First-principles data

According to r2SCAN+rVV10, Rb6AlSb3 in P21/m has a hole mass (at 7° from the normal to the ab plane) of 1.1 m_e, a hole mass (along b) of 2.3 m_e and a hole mass (at 7° from a) of 2.4 m_e.